First-principles data

According to r²SCAN, Sc2Co3Si5 in Ibam has a calculated density of 4.98 g/cm3, an E_hull (compound itself excluded from the hull) of 14 meV/atom and a total DOS at the Fermi energy of 0.49 per eV per atom. At the r2SCAN+U level, NiAsO3 in P-31m (temperature: 300) shows a four-phonon contribution to the total scattering rate of heat-carrying phonons at room temperature (BTE, r2SCAN+U) of 3.2 %, a phonon mean free path at 50% cumulative lattice thermal conductivity at room temperature (BTE, r2SCAN+U) of 88.3 nm and a gain in phonon thermal conductivity at room temperature with a single isotope per element (r2SCAN with a Hubbard U) of 0.9 %. At the r²SCAN level, the (10-12) facet of W5Si3N in P6_3/mcm shows an electron work function of 4.45 eV. In experiments on Sb2Te3 (trigonal, R-3m), the refractive index is 9. According to an independent-particle absorption spectrum (r2SCAN+D4, shifted to HSE06's gap), antimony telluride in C2/m has a calculated absorption onset relative to the band gap of 0.15 eV, an optical birefringence at 589 nm of 2.934 and a real refractive index (589 nm) of 5.45. At the r²SCAN level, the (11-20) facet of Ba3Ta2O8 in R-3m shows a surface energy σ of 0.65 J/m^2. At the r2SCAN+rVV10 level, nadorite (PbSbO2Cl) shows a κ_L along the highest-κ direction at room temperature (r2SCAN, BTE) of 3.55 W/mK. According to HSE, Mg2SnSiP4 in I-4 (temperature: 300) has a phonon thermal conductivity along c at room temperature from Boltzmann transport calculations with the HSE06 hybrid functional of 17.13 W/mK. At the r²SCAN level, Li4Sr2MgGe2N6 in C2/m shows a bulk modulus B_0 of 92 GPa. According to r²SCAN, MgBeSn2P4 in I-4 (remark: with spin-orbit coupling) has an E_hull (compound itself excluded from the hull) of 31 meV/atom. According to r2SCAN, with independent particles, Hf4GaN2 in Cmcm (gap: HSE06, wavelength: 365, period: 40, width: 12, height: 150) has an index of refraction of the film at 365 nm of 2.51 and an extinction coefficient κ of the film at a wavelength of 365 nm of 2.39. According to r²SCAN, Ca5Al2 in Ibam has a modulus of elasticity in shear of 20 GPa and a Young's modulus of elasticity of 48 GPa. According to r²SCAN, the (100) facet of HfCu4Cd in F-43m has an electron work function of 4.49 eV. At the r²SCAN level, Rh4Zn3Sb in I4/mmm shows a r2SCAN resistivity of a square wire of width 8 nm at room temperature of 32.3 uOhm cm. According to PBEsol, with HSE06's band energies, zinc blende aluminum phosphide has an acoustic-phonon share of the inverse hole mobility 1/μ_h (nearest 5%) of 35 %, a hole momentum relaxation time of 41 fs, a hole mobility μ_h along the most favorable axis, calculated with full matrix elements of 100 cm²/Vs, a p-type Seebeck coefficient magnitude predicted by that model for 10¹⁸ carriers/cm³ of 510 uV/K, a valence-band DOS mass m*_DOS based on HSE06 band energies of 1.57 m_0 and a hole mobility weighted by the density-of-states effective mass to the power 3/2 of 210 cm²/Vs. According to r²SCAN, LiHfGe2 in P4/nmm has a modulus of elasticity in shear of 56 GPa and a Young's modulus of elasticity of 138 GPa. At the r²SCAN level, HgZnSi2P4 in I-4 shows a κ_L along the highest-κ direction at room temperature (r2SCAN, BTE) of 8.84 W/mK.